Calculated properties

Task: estimate the r²SCAN with spin–orbit coupling result for triclinic Zn3(PO4)2·4H2O in P-1, triclinic.
Answer: spin-splitting energy ΔE (VB) 0.00 meV, α (VB spin splitting) 0.00 eV Å, conduction-band spin splitting Δ_c 0.00 meV and k-linear conduction-band spin-splitting coefficient 0.00 eV Å

Task: estimate the r²SCAN with spin–orbit coupling result for Ba7H12Br2 in P-6.
Answer: spin-splitting energy ΔE (VB) 0.00 meV and conduction-band spin splitting Δ_c 0.00 meV

Q: What does r²SCAN with spin–orbit coupling give for tetragonal Mg2ZnAsN in P4/mmm, tetragonal?
A: The spin-splitting energy ΔE (VB) is 0.00 meV, the α (VB spin splitting) is 0.00 eV Å, the conduction-band spin splitting Δ_c is 0.00 meV and the k-linear conduction-band spin-splitting coefficient is 0.00 eV Å.

Q: What does r²SCAN with spin–orbit coupling give for orthorhombic Rb2NaInP2 in Ibam, orthorhombic?
A: The spin-splitting energy ΔE (VB) is 0.00 meV, the α (VB spin splitting) is 0.00 eV Å, the conduction-band spin splitting Δ_c is 0.00 meV and the k-linear conduction-band spin-splitting coefficient is 0.00 eV Å.

Task: estimate the r²SCAN with spin–orbit coupling result for tetragonal ReAlGe in I4mm, tetragonal.
Answer: spin-splitting energy ΔE (VB) 19 meV, α (VB spin splitting) 0.89 eV Å and conduction-band spin splitting Δ_c 190 meV

Task: estimate the r²SCAN with spin–orbit coupling result for triclinic Cs4PdP2S8 in P-1, triclinic.
Answer: spin-splitting energy ΔE (VB) 0.00 meV, α (VB spin splitting) 0.00 eV Å, conduction-band spin splitting Δ_c 0.00 meV and k-linear conduction-band spin-splitting coefficient 0.00 eV Å

Q: What does r²SCAN with spin–orbit coupling give for monoclinic Ca2SiO4 in C2/c, monoclinic?
A: The spin-splitting energy ΔE (VB) is 0.00 meV, the α (VB spin splitting) is 0.00 eV Å, the conduction-band spin splitting Δ_c is 0.00 meV and the k-linear conduction-band spin-splitting coefficient is 0.00 eV Å.

Task: estimate the r²SCAN with spin–orbit coupling result for triclinic Ba2MoO5 in P1, triclinic.
Answer: spin-splitting energy ΔE (VB) 1 meV and conduction-band spin splitting Δ_c 0.00 meV

Q: What does r²SCAN with spin–orbit coupling give for triclinic C12H14N4O4 in P-1, triclinic?
A: The spin-splitting energy ΔE (VB) is 0.00 meV, the α (VB spin splitting) is 0.00 eV Å, the conduction-band spin splitting Δ_c is 0.00 meV and the k-linear conduction-band spin-splitting coefficient is 0.00 eV Å.

Task: estimate the r²SCAN with spin–orbit coupling result for triclinic C6H4O2NCl in P-1, triclinic.
Answer: spin-splitting energy ΔE (VB) 0.00 meV, α (VB spin splitting) 0.00 eV Å, conduction-band spin splitting Δ_c 0.00 meV and k-linear conduction-band spin-splitting coefficient 0.00 eV Å

Task: estimate the r²SCAN with spin–orbit coupling result for C15H14BrMnN2O3S in P-1.
Answer: spin-splitting energy ΔE (VB) 0.00 meV, α (VB spin splitting) 0.00 eV Å, conduction-band spin splitting Δ_c 0.00 meV and k-linear conduction-band spin-splitting coefficient 0.00 eV Å

Q: What does r²SCAN with spin–orbit coupling give for Na2Li8U11W2O44 in P-1?
A: The spin-splitting energy ΔE (VB) is 0.00 meV, the α (VB spin splitting) is 0.00 eV Å, the conduction-band spin splitting Δ_c is 0.00 meV and the k-linear conduction-band spin-splitting coefficient is 0.00 eV Å.